DFT results

## dicobalt hexacarbonyl tert-butylacetylene adsorbed on bare Co(0001), 0.68 intact molecules per nm²
vdW-DF2 results
shortest bond from adsorbate C to surface Co: 1.87 angstrom